Crystal	Space group	System	Method	Remark	E_form [eV]
Ti6PdBi	Pm-3, No. 200	neutral Bi vacancy, 32-atom simulation cell, with respect to the elemental phases	MS-PBEl	doubtful: it includes the strain energy of another functional's geometry	3.48
Ga7P6Sb	R3m, No. 160	neutral Ga vacancy (site 6 of 7), 42-atom simulation cell, with respect to the elemental phases	r2SCAN+D3(BJ)	-	4.24